{"formula": "amorphous HfO2 with 6.7 OH per nm²", "case": "reaction O-H* + ZnEt2 → O-ZnEt* + C2H6 (ZnEt2 = diethylzinc) at a full inhibitor layer of butanethiol (bound by BuSH + OH* → C4H9S* + H2O; 3.3 per nm²), less one molecule per cell,, 1.19 nm² cell, gas at 10 Pa", "xc": "transition-state theory on rev-vdW-DF2//r2SCAN+rVV10", "remark": "not checked against measurements; one patch of a glass that a learned potential made; with estimated vibrations", "Arrhenius activation energy at 250 °C, relative to the adsorbed state [eV]": 0.45, "log10 of the rate constant from the adsorbed state in s⁻¹ at 250 °C": 7.8, "log10(k_rev/s⁻¹) at 250 °C": -3.6, "Arrhenius-form activation energy for release of the gaseous product from the surface at 250 °C [eV]": 0.22, "common logarithm of k_des in s⁻¹ for the volatile product at 250 °C": 12.4, "log10 of the reaction probability per impingement at T = 250 °C": -5.0}